{"formula": "Sr2Ag3AlGe4", "sg": "No. 115", "xc": "DFT (r2SCAN)", "L*": 72, "a*": 4, "b* (CIELAB color)": -5, "CIELAB chroma C*": 7}